When a surface Zn atom (bonded to 4 O; 1.3 Å below the adsorbate-free surface's top heavy atom; one of 2 alike) beside the adsorbed product of the step O-H* + Ti(OiPr)4 → O-Ti(OiPr)3* + iPrOH on hydroxylated wurtzite ZnO(0001), with 5.6 bridging OH per nm² (coverage 0.92 per nm²) is calculated with PBEsol ΔSCF on r2SCAN+rVV10 geometries (remark: its lab check passed, but had no case like this; the slab has an unscreened polarization field; the slab's own field lowers the top's lines by roughly 0.2 eV against the substrate's; the product may have lower forms), the E_B(Zn 2p3/2) − E_B(substrate Zn 2p3/2) is 0.47 eV.